Within r2SCAN+rVV10, Y₆GeSb₃Se₂ (C2/m) is found to have a N(EF) of 0.19 per eV per atom.